{"compound": "zinc-blende Ge0.5Si0.5", "system": "antimony replacing germanium, ordered model, charge +1", "method": "r2SCAN", "Sb-Si bond length (4 nearest Si atoms) [Å]": 2.57, "Sb–Si stretching force constant for the 4 nearest Si neighbors [eV/Å²]": 6.8}